First-principles data

When Au5Zn6Ga [Cmmm] is calculated with r2SCAN meta-GGA, the reflectance at 450 nm is 74 %, the reflectance at 550 nm is 75 %, the reflectance at 633 nm is 76 % and the reflectance at 650 nm is 76 %.
When ZnFeLa2C [P4/mmm, tetragonal] is calculated with r2SCAN meta-GGA, the reflectance at 450 nm is 54 %, the reflectance at 550 nm is 54 %, the reflectance at 633 nm is 53 % and the reflectance at 650 nm is 54 %.
We ran r2SCAN meta-GGA on Al3Cu2NiZr2Hf [Amm2, orthorhombic] and found that its reflectance at 450 nm is 52 %, its reflectance at 550 nm is 52 %, its reflectance at 633 nm is 54 % and its reflectance at 650 nm is 55 %.
When In3Ir2La3 [P-62m, hexagonal] is calculated with r2SCAN meta-GGA, the reflectance at 450 nm is 45 %, the reflectance at 550 nm is 60 %, the reflectance at 633 nm is 61 % and the reflectance at 650 nm is 61 %.
When Ni4Zr2HfP4 [Pm, monoclinic] is calculated with r2SCAN meta-GGA, the reflectance at 450 nm is 47 %, the reflectance at 550 nm is 50 %, the reflectance at 633 nm is 49 % and the reflectance at 650 nm is 50 %.
We ran r2SCAN meta-GGA on MgTa4Se8 [P63/mmc] and found that its reflectance at 450 nm is 33 %, its reflectance at 550 nm is 29 %, its reflectance at 633 nm is 30 % and its reflectance at 650 nm is 30 %.
When PtY3O [Cmcm, orthorhombic] is calculated with r2SCAN meta-GGA, the reflectance at 450 nm is 35 %, the reflectance at 550 nm is 49 %, the reflectance at 633 nm is 50 % and the reflectance at 650 nm is 51 %.
When InPd2 [C2/m, monoclinic] is calculated with r2SCAN meta-GGA, the reflectance at 450 nm is 52 %, the reflectance at 550 nm is 59 %, the reflectance at 633 nm is 63 % and the reflectance at 650 nm is 64 %.
We ran r2SCAN+rVV10 on Ac4Bi2N2S [C2/m] and found that its reflectance at 450 nm is 36 %, its reflectance at 550 nm is 32 %, its reflectance at 633 nm is 31 % and its reflectance at 650 nm is 30 %.
We ran r2SCAN meta-GGA on InAu4Mg2Y [R-3m, rhombohedral] and found that its reflectance at 450 nm is 71 %, its reflectance at 550 nm is 63 %, its reflectance at 633 nm is 64 % and its reflectance at 650 nm is 65 %.
We ran r2SCAN meta-GGA on CoHf2Ge2 [C2/m, monoclinic] and found that its reflectance at 450 nm is 45 %, its reflectance at 550 nm is 48 %, its reflectance at 633 nm is 51 % and its reflectance at 650 nm is 51 %.
When ordered ZrSb0.5As0.5 [R3m, rhombohedral] is calculated with r2SCAN meta-GGA, the reflectance at 450 nm is 48 %, the reflectance at 550 nm is 50 %, the reflectance at 633 nm is 50 % and the reflectance at 650 nm is 50 %.